DFT results

SiGe [Cmc2₁], neutral germanium-on-silicon antisite (Ge_Si), under +2.4% of biaxial strain in the (10-10) plane, 32-atom cell, Ge-rich | PET-OMat-S (machine-learned potential) | defect formation energy 0.0 eV
ZnCdSeTe [R3m], neutral cadmium-on-zinc antisite (Cd_Zn), 28-atom cell, from the pure elements | LDA (remark: doubtful: it includes the strain energy of another functional's geometry) | defect formation energy -0.2 eV
GaInAl₂Se₄, neutral selenium-site vacancy (V_Se) (next to 2 Al and 1 Ga) in a sheet, 32-atom cell, from the pure elements | PBEsol (remark: doubtful: it includes the strain energy of another functional's geometry) | defect formation energy 3.3 eV
galena (PbS) [Fm-3m], neutral S interstitial, 32-atom cell, Pb-rich | PET-MAD-S 1.6 (machine-learned potential) | defect formation energy 3.1 eV
B5N2P2As [Cm], neutral P-on-B antisite (site 3 of 5), 40-atom cell, from the pure elements | PET-OMat-S (machine-learned potential) | defect formation energy 1.9 eV
Ge7SeTe6 [R3], neutral Ge vacancy (site 3 of 3), 28-atom cell, from the pure elements | LDA (remark: doubtful: it includes the strain energy of another functional's geometry) | defect formation energy 0.8 eV
Hf2GaSb3 [P-4m2], neutral B interstitial, 24-atom cell, from the pure elements | MACE-MPA-0 (machine-learned potential) | defect formation energy 1.2 eV
Zr₂PbBaO₆ [Pmm2], neutral oxygen-site vacancy (V_O) (6-fold site), 30-atom cell, from the pure elements | PBE | defect formation energy 6.3 eV
Hf₄CN₃ [Pm3̄m], neutral nitrogen-on-carbon antisite (N_C), 32-atom cell, from the pure elements | r²SCAN | defect formation energy -1.4 eV
NbTaLu₂O₈ [P2], neutral niobium-on-lutetium antisite (Nb_Lu) (site 2 of 2), 24-atom cell, from the pure elements | PBE (remark: doubtful: it includes the strain energy of another functional's geometry) | defect formation energy 4.8 eV
rutile-type ZrO₂ [P4₂/mnm], neutral interstitial oxygen (Oᵢ), 24-atom cell, Zr-rich | LAK (remark: doubtful: it includes the strain energy of another functional's geometry) | defect formation energy 6.9 eV
Hf₂CN [R3̄m], neutral carbon-on-nitrogen antisite (C_N), 28-atom cell, from the pure elements | PET-MAD-S 1.6 (machine-learned potential) | defect formation energy 1.6 eV
defect chalcopyrite CdIn2Se4 [I-4], neutral Cd interstitial, 35-atom cell, from the pure elements | rVV10 (remark: doubtful: it includes the strain energy of another functional's geometry) | defect formation energy 1.2 eV
In₄SbP₃ [P4̄3m], neutral indium-site vacancy (V_In), 32-atom cell, from the pure elements | PBEsol | defect formation energy 2.5 eV
InCuS₂ [P6₃/mmc], neutral sulfur-site vacancy (V_S), 32-atom cell, from the pure elements | RPBE (remark: doubtful) | defect formation energy 2.3 eV
Sn₂SiGeO₈ [Immm], neutral oxygen-site vacancy (V_O) (next to 1 Ge, 1 Si and 1 Sn), 24-atom cell, from the pure elements | r²SCAN | defect formation energy 4.3 eV
MnAu [Pm3̄m], neutral gold-site vacancy (V_Au), 32-atom cell, Mn-rich | MACE-MPA-0 (machine-learned potential) | defect formation energy 1.3 eV
In₄S₅Se [C2], neutral selenium-on-sulfur antisite (Se_S) (site 1 of 3), 40-atom cell, from the pure elements | r²SCAN | defect formation energy 0.3 eV
SnSi₃O₈ [Cmmm], neutral oxygen-site vacancy (V_O) (next to 3 Si), 24-atom cell, from the pure elements | PBEsol | defect formation energy 6.3 eV
SnPtCdLi [F4̄3m], neutral platinum-site vacancy (V_Pt), 32-atom cell, from the pure elements | PBEsol | defect formation energy 1.8 eV
InBaBO₃F₂ [P6̄2c], neutral indium-site vacancy (V_In), 48-atom cell, from the pure elements | r²SCAN (remark: doubtful: it includes the strain energy of another functional's geometry) | defect formation energy 8.7 eV
W₄ZrHf [F4̄3m], neutral zirconium-on-hafnium antisite (Zr_Hf), 24-atom cell, from the pure elements | SevenNet-0 (machine-learned potential) | defect formation energy 0.1 eV
Hg2Mg4Se3Te3 [P3m1], neutral Mg-on-Hg antisite (next to 4 Te), 48-atom cell, from the pure elements | PBE+D3(BJ) (remark: doubtful: it includes the strain energy of another functional's geometry) | defect formation energy -1.5 eV
InSb, neutral antimony-site vacancy (V_Sb), 32-atom cell, Sb-rich | r²SCAN (remark: doubtful) | defect formation energy 2.8 eV
HfZr2MoB8 [Pmmm], neutral Mo-on-Zr antisite (site 1 of 2), 24-atom cell, from the pure elements | PBEsol | defect formation energy 2.3 eV
Zn2GeO4 [I-42d], neutral Zn vacancy, 28-atom cell, from the pure elements | PET-OMat-S (machine-learned potential) | defect formation energy 6.2 eV
LiKTe [P4/nmm], neutral interstitial tellurium (Teᵢ), under +1.5% of biaxial strain in the (001) plane, 24-atom cell, from the pure elements | PET-OMat-S (machine-learned potential) | defect formation energy 1.5 eV
WSe₂ [P6₃/mmc], neutral interstitial tungsten (Wᵢ), under -3% of biaxial strain in the (0001) plane, 24-atom cell, Se-rich | rVV10 (remark: doubtful: it includes the strain energy of another functional's geometry) | defect formation energy 6.5 eV
TaZrC₂ [R3̄m], neutral zirconium-site vacancy (V_Zr), 28-atom cell, from the pure elements | PBEsol | defect formation energy 6.6 eV
ZrHf₄N₅ [R3̄m], neutral nitrogen-site vacancy (V_N) (site 2 of 3), 40-atom cell, from the pure elements | MACE-MPA-0 (machine-learned potential) | defect formation energy 3.2 eV
L10 PtPd [P4/mmm], neutral palladium-site vacancy (V_Pd), 32-atom cell, Pt-rich | optB86b-vdW (remark: doubtful: it includes the strain energy of another functional's geometry) | defect formation energy 1.1 eV
In₂Ag₃Au₃ [P2], neutral indium-site vacancy (V_In), 32-atom cell, from the pure elements | PET-MAD-S 1.6 (machine-learned potential) | defect formation energy 0.3 eV